Computed values

MgZn₃Se₂Te₂ [P3m1], at 2 GPa
functional: DFT (r2SCAN)
lowest ω_opt(Γ) (< 0 if imaginary): 28.90 cm-1

NbAs [I4₁md], +1% biaxial strain in the (110) plane
functional: DFT-LDA
lowest ω_opt(Γ) (< 0 if imaginary): 148.5 cm-1

FeCuZn₆ [P4/mmm]
functional: DFT (r2SCAN)
remark: not the ground state
lowest ω_opt(Γ) (< 0 if imaginary): 105.6 cm-1

ZrGeO₄ [Cmmm]
functional: SevenNet-0 (machine-learned potential)
lowest ω_opt(Γ) (< 0 if imaginary): 134.8 cm-1